MACE-MPA-0+D3(BJ) (machine-learned potential) predicts that Ba₅Bi₂O₂ (010) (C2/m) (8.3 Å slab) has a surface energy per unit area of 0.48 J m⁻².
hybrid DFT (HSE06) gives NaCdSbS₃ (001) (C2/c) (16.5 Å slab) a surface energy per unit area of 0.09 J m⁻².
r2SCAN+SOC gives HfPtGe (101̄0) (P6̄2m) (5.8 Å slab) a work function φ of 4.03 eV.
MACE-MPA-0 (machine-learned potential) predicts that PdSe (101) (P4₂/mmc) (6.3 Å slab) has a surface energy per unit area of 0.49 J m⁻².
r2SCAN+D4+SOC predicts that the point defect Si(Cu) (site 2 of 2) in famatinite-type Cu₃SbSe₄ (1 out of 24) has a DOS near EF (about ±0.4 eV) of 0.381 states/eV per atom.
DFT (r2SCAN) predicts that the neutral point defect Oᵢ in BaCuAs (P2₁3) (24-site supercell, all Δμ = 0 relative to the elemental phases) has a formation energy of -2.45 eV.
PBEsol+DMFT gives Co2P2O7 (P21/c) (remark: not the ground state) a calculated bandgap energy of 5.64 eV.
HISS predicts that the point defect Zn(Au) (site 4 of 5) in Pt₃Au₁₂Ag (P4/mmm) (1 out of 24) has a DOS near EF (about ±0.4 eV) of 0.226 states/eV per atom.